| crystal | space group | case | functional | ionization potential [eV] |
|---|---|---|---|---|
| K2PtAs2 | Cmcm | (100) surface, 6.3 Å film | r2SCAN | 1.44 |
| ordered In₀.₂₅Ga₀.₇₅Se₀.₇₅S₀.₂₅ | - | neutral Ga antisite on the In site in a sheet, 32-atom cell | BLYP | 5.58 |